DFT results

compound; case; theory; remark; result
amorphous In-Ga oxide (In:Ga = 3:1); "In atom (bonded to 5 O; to 6 O without the defect; 3.88 Å from the defect) at an O vacancy holding two H (charge 0; as two H on metals; the missing O was bonded to 1 In and 2 Ga; nearest metals Ga at 1.8 Å, In at 2.2 Å, Ga at 2.5 Å, Ga at 2.9 Å and Ga at 3.5 Å)"; r²SCAN; "such values missed their lab check, which had only other elements; a learned potential made the glass"; "¹¹⁵In quadrupole coupling C_Q (eQV_zz/h) 200 MHz; EFG asymmetry parameter η 0.56"
amorphous 5:1:6 indium-gallium-zinc oxide; "In atom (neighbours O at 2.02, 2.05, 2.13 and 2.13 Å; nearest metal Zn at 3.04 Å; 2.29 Å from the defect) at an O vacancy (charge +2; the missing O was bonded to 1 In, 1 Ga and 2 Zn; nearest metals Zn at 2.0 Å, Ga at 2.1 Å, In at 2.3 Å, Zn at 2.8 Å and Zn at 3.0 Å)"; LAK on r2SCAN geometries; "such values missed their lab check, which had only other elements; a learned potential made the glass"; "¹¹⁵In quadrupole coupling C_Q (eQV_zz/h) 583 MHz; EFG asymmetry parameter η 0.33"
amorphous InGaZnO4; "In atom (bonded to 5 O; 3.70 Å from the defect) at an O vacancy (charge +2; the missing O was bonded to 1 In and 2 Zn; nearest metals In at 2.2 Å, Zn at 2.4 Å, Zn at 2.5 Å, Ga at 2.7 Å and Ga at 2.8 Å)"; LAK on r2SCAN geometries; "such values missed their lab check, which had only other elements; a learned potential made the glass"; ¹¹⁵In quadrupole coupling C_Q (eQV_zz/h) 196 MHz
a-In2O3; In atom (bonded to 5 O at 2.05 to 2.30 Å), non-defective cell, melt-quench realization 2; r2SCAN with semicore states; "such values missed their lab check, which had only other elements; a learned potential made the glass"; ¹¹⁵In quadrupole coupling C_Q (eQV_zz/h) -119 MHz
amorphous 4:2:3 indium-gallium-zinc oxide; "In atom (bonded to 5 O; to 6 O without the defect; 2.98 Å from the defect) at interstitial H (charge -1; as a hydroxyl; nearest metals Zn at 2.3 Å, Zn at 2.5 Å, Zn at 2.7 Å, In at 2.7 Å and In at 2.8 Å)"; HSE06 on r2SCAN geometries; "such values missed their lab check, which had only other elements; a learned potential made the glass; it may ionize in a larger cell; metals trap two of the electrons, and in HSE06 such forms are almost never as stable as charge +1"; ¹¹⁵In quadrupole coupling C_Q (eQV_zz/h) 286 MHz
amorphous 2:2:1 indium-gallium-zinc oxide; "In atom (bonded to 6 O; 3.35 Å from the defect) at interstitial H (charge -1; as H on metal; nearest metals In at 1.9 Å, In at 2.0 Å, Ga at 2.8 Å, Ga at 3.0 Å and In at 3.3 Å)"; r²SCAN; "such values missed their lab check, which had only other elements; a learned potential made the glass; usually not the lowest form at this charge"; "¹¹⁵In quadrupole coupling C_Q (eQV_zz/h) 117 MHz; EFG asymmetry parameter η 0.75"
amorphous 1:1:2 indium-gallium-zinc oxide; In atom (bonded to 5 O at 2.03 to 2.30 Å), non-defective cell, melt-quench realization 2; r2SCAN with semicore states; "such values missed their lab check, which had only other elements; a learned potential made the glass"; ¹¹⁵In quadrupole coupling C_Q (eQV_zz/h) -244 MHz
amorphous 1:1:4 indium-gallium-zinc oxide; "In atom (with a share of the trapped electrons; neighbours O at 2.14 and 2.20 Å; nearest metal Zn at 2.62 Å; 3.81 Å from the defect) at an O vacancy holding one H (charge -1; as H on metal; the missing O was bonded to 1 Ga and 2 Zn; nearest metals Ga at 1.9 Å, Zn at 2.0 Å, Zn at 2.5 Å, Zn at 3.5 Å and Zn at 3.6 Å)"; HSE06 on r2SCAN geometries; "such values missed their lab check, which had only other elements; a learned potential made the glass; metals trap two of the electrons, and in HSE06 such forms are almost never as stable as charge +1; includes a lasting rearrangement of the glass"; "¹¹⁵In quadrupole coupling C_Q (eQV_zz/h) 479 MHz; EFG asymmetry parameter η 0.74"
amorphous 2:1:3 indium-gallium-zinc oxide; "In atom (with a share of the trapped electrons; neighbours O at 2.09, 2.16, 2.29 and 2.58 Å; nearest metal In at 2.76 Å; 2.74 Å from the defect) at an O vacancy holding one H (charge -1; as H on metal; the missing O was bonded to 1 In and 2 Zn; nearest metals Zn at 1.9 Å, Zn at 2.2 Å, In at 2.4 Å, In at 2.8 Å and Zn at 3.1 Å)"; LAK on r2SCAN geometries; "such values missed their lab check, which had only other elements; a learned potential made the glass; it may ionize in a larger cell; metals trap two of the electrons, and in HSE06 such forms are almost never as stable as charge +1"; "¹¹⁵In quadrupole coupling C_Q (eQV_zz/h) 335 MHz; EFG asymmetry parameter η 0.83"
amorphous 3:1:2 indium-gallium-zinc oxide; "In atom (with a share of the trapped electrons; neighbours O at 2.24, 2.26, 2.29, 2.30 and 2.34 Å; nearest metal Ga at 2.61 Å; 2.34 Å from the defect) at interstitial H (charge -1; as a hydroxyl; nearest metals In at 2.3 Å, In at 2.4 Å, In at 2.4 Å, In at 2.8 Å and In at 2.9 Å)"; LAK on r2SCAN geometries; "such values missed their lab check, which had only other elements; a learned potential made the glass; it may ionize in a larger cell; metals trap two of the electrons, and in HSE06 such forms are almost never as stable as charge +1"; "¹¹⁵In quadrupole coupling C_Q (eQV_zz/h) -196 MHz; EFG asymmetry parameter η 0.13"
amorphous 4:1:1 indium-gallium-zinc oxide; "In atom (bonded to 5 O; 3.23 Å from the defect) at interstitial H (charge -1; as H on metal; nearest metals In at 1.8 Å, In at 2.1 Å, Zn at 2.2 Å, Zn at 2.8 Å and Ga at 3.0 Å)"; LAK on r2SCAN geometries; "such values missed their lab check, which had only other elements; a learned potential made the glass; the structure isn't a minimum in HSE06; usually not the lowest form at this charge; the sign means little, as η is near 1"; ¹¹⁵In quadrupole coupling C_Q (eQV_zz/h) 164 MHz
amorphous InZnO_x (In/Zn = 2/1); "In atom (bonded to 6 O; 2.59 Å from the defect) at interstitial H (charge +1; as a hydroxyl; nearest metals In at 2.6 Å, In at 2.6 Å, Zn at 2.7 Å, Zn at 2.8 Å and Zn at 3.0 Å)"; HSE06 on r2SCAN geometries; "such values missed their lab check, which had only other elements; a learned potential made the glass; includes a lasting rearrangement of the glass; the sign means little, as η is near 1"; ¹¹⁵In quadrupole coupling C_Q (eQV_zz/h) -164 MHz
amorphous InZnO_x (In/Zn = 1/1); In atom (bonded to 5 O at 2.09 to 2.16 Å), non-defective cell, melt-quench realization 3; HSE06 on r2SCAN geometries; "such values missed their lab check, which had only other elements; a learned potential made the glass"; ¹¹⁵In quadrupole coupling C_Q (eQV_zz/h) 303 MHz
amorphous 5:1:3 indium-gallium-zinc oxide; In atom (bonded to 5 O at 2.02 to 2.36 Å), non-defective cell, melt-quench realization 3; HSE06 on r2SCAN geometries; "such values missed their lab check, which had only other elements; a learned potential made the glass"; ¹¹⁵In quadrupole coupling C_Q (eQV_zz/h) 212 MHz
amorphous In-Ga-Zn oxide (In:Ga:Zn = 10:1:1); "In atom (with a share of the trapped electrons; neighbours O at 2.19, 2.23, 2.27, 2.34 and 2.53 Å; nearest metal In at 2.77 Å; 3.47 Å from the defect) at interstitial H (charge -1; as a hydroxyl; nearest metals In at 2.5 Å, In at 2.6 Å, In at 2.8 Å, In at 2.8 Å and Zn at 3.4 Å)"; LAK on r2SCAN geometries; "such values missed their lab check, which had only other elements; a learned potential made the glass; it may ionize in a larger cell; metals trap two of the electrons, and in HSE06 such forms are almost never as stable as charge +1"; "¹¹⁵In quadrupole coupling C_Q (eQV_zz/h) -182 MHz; EFG asymmetry parameter η 0.67"
amorphous InGaO_x (In/Ga = 2/1); "In atom (bonded to 5 O and 1 H; to 6 O without the defect; 1.96 Å from the defect) at an O vacancy holding two H (charge +2; as one H on metal and a hydroxyl; the missing O was bonded to 3 In and 1 Ga; nearest metals In at 2.1 Å, Ga at 2.1 Å, In at 2.4 Å, In at 2.6 Å and In at 3.3 Å)"; HSE06 on r2SCAN geometries; "such values missed their lab check, which had only other elements; a learned potential made the glass; the sign means little, as η is near 1"; ¹¹⁵In quadrupole coupling C_Q (eQV_zz/h) 148 MHz